| compound | method | remark | result |
|---|---|---|---|
| In(101) on ZrO2-ended BaZrO3(001) (cubic perovskite structure) | r²SCAN+rVV10 | this method failed a lab check: a work of adhesion's change between two substrates | work of separation 0.64 J m⁻²; work of adhesion W<sub>ad</sub> (at most 2γ_metal) 0.64 J m⁻²; wetting angle θ 76 degrees |
| Cr<sub>2</sub>AlC(0001) [P6<sub>3</sub>/mmc] on top of Ge<sub>3</sub>N<sub>4</sub>(10-10) [P31c] | r²SCAN+rVV10 | this method failed a lab check: work of separation | work of separation 3.07 J m⁻² |
| Pnna GeAsSe(001) on Ia-3 Y2O3(110) | r²SCAN+rVV10 | - | work of separation 0.39 J m⁻²; shortest interatomic distance across the interface 2.65 Å; interfacial dipole energy 0.57 eV |
| bilayer HfS2 | r²SCAN+rVV10 | this method failed a lab check: work of separation | work of separation 0.271 J m⁻² |
| Bi(01-12) [R-3m] on top of AgTaF<sub>6</sub>(102) [P4<sub>2</sub>/mcm] | r²SCAN+rVV10 | this method failed a lab check: work of separation | work of separation 0.35 J m⁻² |
| interface between Re(0001) and M′-fergusonite-type YTaO<sub>4</sub>(010) | r²SCAN+rVV10 | this method failed a lab check: a work of adhesion's change between two substrates | work of separation 0.88 J m⁻²; work of adhesion W<sub>ad</sub> (at most 2γ_metal) 0.88 J m⁻²; wetting angle θ 136 degrees |
| interface between Ga(010) and V-terminated aluminium diboride-type VB<sub>2</sub>(0001) | r²SCAN+rVV10 | - | work of separation 3.99 J m⁻²; wetting angle θ 0 degrees; interface spacing 2.01 Å |
| P4/mmm MnIr(110) on P-6m2 InSe(0001) | r²SCAN+rVV10 | this method failed a lab check: work of separation | work of separation 1.25 J m⁻² |